Crystal  Case  Functional  Remark  QCC C_Q for Zn-67 [MHz]  Asymmetry parameter η of the electric field gradient tensor
InGaZnO4 in a low-density amorphous state at 5.24 g/cm³  Zn atom (neighbours O at 1.97, 1.97 and 2.02 Å; H at 1.64 Å; nearest metal Zn at 3.10 Å; 1.64 Å from the defect) at interstitial H (charge -1; as H on metal; nearest metals Zn at 1.6 Å, In at 2.0 Å, Ga at 2.9 Å, Ga at 3.1 Å and In at 3.3 Å)  r2SCAN  such values missed their lab check; a learned potential made the glass; usually not the lowest form at this charge  9.7  0.20